| crystal | symmetry | system | functional | mean density of states in a window of roughly ±0.2 eV centred on EF [states/eV per atom] | mean in-plane stress σ∥ (positive = tensile) [GPa] |
|---|---|---|---|---|---|
| Ir3CuAl6 | P3m1 | +2% biaxial strain in the (0001) plane, other dimensions held | r2SCAN | 0.410 | 6.818 |